Calculated properties

| formula | case | method | mean distance to the nearest neighbour [Å] | height between the outermost atoms [Å] | lattice constant a [Å] | lattice constant b [Å] | mean distance from Ge to its 4 nearest neighbours [Å] | mean distance from Si to its 4 nearest neighbours [Å] |
|---|---|---|---|---|---|---|---|---|
| Si₅GeAs₃P₃ | sheet | PBE | 2.329 | 4.882 | 3.631 | 21.07 | 2.419 | 2.356 |